Simulation summary

Task: estimate the PBEsol at r²SCAN's lattice result for a missing As atom paired with H at an interstitial site (v(As)–Hᵢ) in cubic BAs in F4̄3m, cubic (q = +1, C3v).
Answer: length of the H–B bond at the defect center in a supercell of 64 lattice sites with single-k-point sampling 1.223 Å